DFT results

We ran r2SCAN+rVV10 on Si3O11P2 (P-1, triclinic) and found that its K is 54 GPa, its shear modulus of elasticity is 49 GPa and its E is 113 GPa.